DFT results

[HSE06@PBE] HfSiC₂ (R3m, No. 160): calculated Eg = 2.1 eV